DFT results

Within HSE06, the orthorhombic MgH<sub>2</sub>OCl<sub>2</sub>(100) surface (Pnma) (13.2 Å film) is found to have an ionization potential of 8.21 eV.

Within r2SCAN, a slab model of the (11-20) surface of In<sub>2</sub>Ga<sub>2</sub>P<sub>3</sub>As (about 10 Å thick (on the ordered crystal's own axes), with N for the outermost As) is found to have an ionization potential of 5.30 eV.

the hexagonal FrZnAs(11-20) surface (P-6m2) (4.2 Å film) was studied in r2SCAN, where its ionization potential equals 3.04 eV.

The (11-20) surface of InSnBr3 (R3c) (15.9 Å film) was studied in PBEsol, where its ionization potential equals 5.58 eV.

Within LDA, the tetragonal Pb<sub>3</sub>SnS<sub>2</sub>Se<sub>2</sub>(110) surface (P4/mmm) (8.9 Å film) is found to have an ionization potential of 4.45 eV.

the monoclinic InAlPSb(010) surface (Cc) (12.7 Å film) was studied in HSE06, where its ionization potential equals 5.39 eV.

A 2D slab of orthorhombic ZnSbI (Cmcm) (1 layer) was studied in r²SCAN+D3(BJ), where its ionization potential equals 5.01 eV.

A sheet of IrSF (P3m1) (1 layer) was studied in LDA (remark: doubtful), where its ionization potential equals 5.71 eV.